Simulation summary

Compound; Functional; Remark; Result
ZnTe doped to 10^17.5 atoms/cm³ with phosphorus and to 10^17.5 atoms/cm³ with sulfur (grown at 500 °C, anion share 0.5); our DFT code (r²SCAN); -; "log10 hole carrier concentration (cm-3) 17.43; acceptor level measured from the valence-band edge 0.0447 eV; supersaturation of the dopant -0.447 eV"
Al-doped 4H-SiC (10^19.85 cm⁻³) grown at 2000 °C with an anion share of 1; our DFT code (r²SCAN); -; "log10 hole carrier concentration (cm-3) 19.18; acceptor level measured from the valence-band edge 0.160 eV; log₁₀ of the solubility C_sol in cm⁻³ 20.47; supersaturation of the dopant -0.609 eV"
GaAs with 40% GaP, doped with 10^18.7 cm⁻³ Be and 10^18 cm⁻³ N, grown at 600 °C with anion share 0.4; VASP (PBEsol); -; "log10 hole carrier concentration (cm-3) 18.70; supersaturation of the dopant 0.740 eV"
Si grown at 1200 °C and doped with Ga to 10^19.3 cm⁻³; our DFT code (r²SCAN); -; "log10 hole carrier concentration (cm-3) 19.30; log₁₀ of the solubility C_sol in cm⁻³ 20.51; supersaturation of the dopant -0.535 eV"
Li-doped (10^17.3 cm⁻³) CuI alloyed with 20% CuBr and grown at 270 °C with an anion share of 1; VASP (PBEsol with hybrid band edges); -; "log10 hole carrier concentration (cm-3) 18.96; log₁₀ of the concentration of compensating charges in cm⁻³ 17.49"
SnS containing 10^18.2 Na atoms/cm³, grown at 275 °C and anion richness 1 (0 = anion-poor, 1 = anion-rich); HSE (33% exact exchange) defect energies in mass action; -; "log10 hole carrier concentration (cm-3) 18.24; log₁₀ of the solubility C_sol in cm⁻³ 18.88; supersaturation of the dopant -0.145 eV"
beryllium-doped GaP containing 25 mol% InP, with a dopant concentration of 10^19.3 cm⁻³, after growth in 10^−1 bar of hydrogen at 1000 °C and anion share 0.5 followed by annealing at 475 °C; our DFT code (r²SCAN); -; "log10 hole carrier concentration (cm-3) 19.30; log₁₀ of the concentration of compensating charges in cm⁻³ 14.12; log₁₀ of the solubility C_sol in cm⁻³ 19.97; supersaturation of the dopant -0.347 eV"
zinc-doped GaSb with a dopant concentration of 10^19.7 cm⁻³, annealed at 375 °C after growth at 700 °C, an anion share of 0.5 and a hydrogen partial pressure of 10^−2.5 bar; VASP (PBEsol); -; "log10 hole carrier concentration (cm-3) 19.78; log₁₀ of the concentration of compensating charges in cm⁻³ 15.17; log₁₀ of the solubility C_sol in cm⁻³ 20.69; supersaturation of the dopant -0.589 eV"
CdTe with 50% ZnTe, doped with 10^19.3 cm⁻³ P, grown at 1000 °C with anion share 0.42 and 10^0 bar of hydrogen, annealed at 400 °C; our DFT code (r²SCAN); -; "log10 hole carrier concentration (cm-3) 19.30; acceptor level measured from the valence-band edge 0.0472 eV; log₁₀ of the concentration of compensating charges in cm⁻³ 14.54; supersaturation of the dopant -0.355 eV"
ZnTe containing 10^20.4 Li atoms/cm³, grown at 1000 °C and anion richness 0.8 (0 = anion-poor, 1 = anion-rich); VASP (PBEsol with hybrid band edges); -; "log10 hole carrier concentration (cm-3) 18.61; acceptor level measured from the valence-band edge 0.0447 eV; log₁₀ of the solubility C_sol in cm⁻³ 21.08; supersaturation of the dopant -0.108 eV"
Ge grown at 850 °C and doped with Ga to 10^19.9 cm⁻³; VASP (PBEsol); -; "log10 hole carrier concentration (cm-3) 19.90; acceptor level measured from the valence-band edge 0.00790 eV"
4H-SiC, doped with 10^17.5 cm⁻³ Al and 10^17.2 cm⁻³ Sn, grown at 1950 °C with anion share 1 and 10^−1 bar of hydrogen; VASP (PBEsol with hybrid band edges); hydrogen from H2 or its compound with the anion, whichever gives it the lower chemical potential; "log10 hole carrier concentration (cm-3) 15.55; acceptor level measured from the valence-band edge 0.354 eV; supersaturation of the dopant -0.00235 eV"